Formula  Space group  Theory  Result
TiVMn2As4  P2/m  r²SCAN  first-neighbor distance r(V–As) 2.57 Å; first-neighbor distance r(Mn–As) 2.58 Å; first-neighbor distance r(Ti–As) 2.60 Å
Sc2Pd3Ga2  C2/m, monoclinic  r²SCAN  Ga quadrupolar coupling magnitude 20.8 MHz; highest zero-field quadrupole resonance frequency of the Ga nuclei 10.9 MHz
CaRuZn3  Cmcm, orthorhombic  r²SCAN  ε″ (interband, 3 eV) 13; ε″ (interband, 5 eV) 5.1
BaMnMoO6  P312, trigonal  r²SCAN+U  Ba 5p orbital occupancy per atom 5.9; centroid of the occupied Ba 5p PDOS (E_VBM = 0) -10.20 eV; Mn 3d orbital occupancy per atom 4.8; centroid of the occupied Mn 3d PDOS (E_VBM = 0) -3.60 eV; Mo 4d orbital occupancy per atom 3.2; centroid of the occupied Mo 4d PDOS (E_VBM = 0) -4.26 eV